Simulation summary

Within DFT (r2SCAN), SrCu₂Ge₂ (I4/mmm) is found to have a colour CIELAB (L*) of 68, a colour CIELAB (a*) of -2, a colour CIELAB (b*) of -6 and a colour CIELAB (C*) of 6. Ba₅GeSi₂ (I4/mcm) was studied in DFT (r2SCAN), where its colour CIELAB (L*) equals 73, its colour CIELAB (a*) equals -4, its colour CIELAB (b*) equals 9 and its colour CIELAB (C*) equals 9.